Simulation summary

Task: estimate the PBEsol result for ScLuO3 in P21/m, No. 11.
Answer: softest optical mode frequency at q = 0 (negative if unstable) 82.30 cm-1, mean electronic dielectric constant ε∞ 4.636 and orientationally averaged refractive index in the long-wavelength limit 2.153

Q: What does PBE give for L10 PtZn in P4/mmm (+0.5% biaxial strain in the (001) plane)?
A: The softest optical mode frequency at q = 0 (negative if unstable) is 150.6 cm-1.

Q: What does MACE-MPA-0 (machine-learned potential) give for PbLa2ZrO6 in R32, No. 155?
A: The softest optical mode frequency at q = 0 (negative if unstable) is -248.5 cm-1.

Task: estimate the SevenNet-0 (machine-learned potential) result for Ca6TiO8 in Fm-3m.
Answer: softest optical mode frequency at q = 0 (negative if unstable) 117.5 cm-1

Task: estimate the PBE+D3(BJ) result for rhombohedral tungsten(IV) sulfide ((10-10)-plane biaxial strain: +1%).
Answer: softest optical mode frequency at q = 0 (negative if unstable) 292.7 cm-1

Task: estimate the PBE result for half-Heusler yttrium palladium bismuthide in F-43m, No. 216 (uniaxial ε_[110] = +3%, ε⊥ = 0).
Answer: softest optical mode frequency at q = 0 (negative if unstable) 110.7 cm-1

Q: What does PET-OMAD-S (machine-learned potential) give for K2TiAs2 in Ibam, No. 72?
A: The softest optical mode frequency at q = 0 (negative if unstable) is 59.26 cm-1.

As measured, unstrained MgGeO3 (phase not stated) has a refractive index of 1.755 (at 589 nm, middle principal value).
Q: What does PBEsol give for perovskite MgGeO3 in Pnma (+0.5% biaxial strain in the (001) plane)?
A: The softest optical mode frequency at q = 0 (negative if unstable) is -57.20 cm-1, the mean electronic dielectric constant ε∞ is 4.054 and the orientationally averaged refractive index in the long-wavelength limit is 2.014.